* α-quartz SiO2 (P3221): WC (remark: doubtful: it includes the strain energy of another functional's geometry) structural energy difference relative to the P212121 form -8.88 meV/atom